HSE06, with the vacuum from r²SCAN+rVV10 gives the (11-20) surface of gallium aluminum selenide GaAlSe2 (R3m, No. 160) an IP_HSE06 of 5.15 eV and an electron affinity χ of the lowest-energy surface calculated with HSE06 of 3.41 eV.
r²SCAN+rVV10 predicts that ZnGaAsBr (P63/mmc) has a net magnetic moment μ of 0.00 μB/atom.
r²SCAN predicts that Rh6Sn5B2 (P-62m) has a density of 9.71 g cm⁻³, an energy above the lowest-energy combination of other phases of -13 meV atom⁻¹, a cohesive energy of 5.19 eV atom⁻¹ and a D(EF) of 0.25 per eV per atom.
GGA-PBE predicts that a (111)-oriented AuCu3-type LaPd3 surface has an E_vac − EF of 3.61 eV.